* Fe₈Ga (No. 148): r2SCAN net spin moment 2.3 μ_B/atom
* Sc2MoO6 (P42/mnm): PBE0 net spin moment 0.0 μ_B/atom
* Ce2In3Ge3 (Pmmm): r2SCAN net spin moment 0.0 μ_B/atom
* Li₂Sr₃Nb₄O₁₃ (No. 139): r2SCAN net spin moment 0.0 μ_B/atom
* Pr4IrAl (F-43m): r2SCAN (remark: 4f moments left out) net spin moment 0.0 μ_B/atom
* Al10Si2O19 (Pm): r2SCAN net spin moment 0.0 μ_B/atom
* ThCr2Si2C (P4/mmm): r2SCAN (remark: the magnetic order is undecided) net spin moment 0.0 μ_B/atom
* Na₂CdSnS₄ (No. 82): r2SCAN+rVV10 net spin moment 0.0 μ_B/atom
* CuHg₂AlS₄ (No. 121): HSE06 net spin moment 0.0 μ_B/atom
* Li₂Se₂ (No. 2): r2SCAN net spin moment 0.0 μ_B/atom
* SrTcN₃ (No. 15): r2SCAN net spin moment 0.0 μ_B/atom
* Ta₂Ni₉Cu (No. 123): r2SCAN (remark: the magnetic order is undecided) net spin moment 0.0 μ_B/atom
* Ca2Pd6As3 (P-62m): r2SCAN net spin moment 0.0 μ_B/atom
* LiLa₂NbO₆ (No. 14): r2SCAN net spin moment 0.0 μ_B/atom
* BaSiO₃ (No. 14): r2SCAN net spin moment 0.0 μ_B/atom
* GdSF (P4/nmm): r2SCAN net spin moment 0.0 μ_B/atom
* CaIrSn (Pnma): r2SCAN net spin moment 0.0 μ_B/atom
* Ca₂CoTaO₆ (No. 11): PBEsol net spin moment 0.0 μ_B/atom
* Tc₅Si (No. 12): r2SCAN net spin moment 0.0 μ_B/atom
* Sr₄InO₅ (No. 79): r2SCAN+rVV10 net spin moment 0.0 μ_B/atom
* Na₃NbO₄ (No. 31): r2SCAN+U+rVV10 net spin moment 0.0 μ_B/atom
* Cu2BeSnS4 (I-4): r2SCAN+rVV10 net spin moment 0.0 μ_B/atom
* AcPd₂Ge₂ (No. 15): r2SCAN net spin moment 0.0 μ_B/atom
* Dy₃CrO₆ (No. 148): r2SCAN (remark: 4f moments left out; the magnetic order is undecided) net spin moment 0.0 μ_B/atom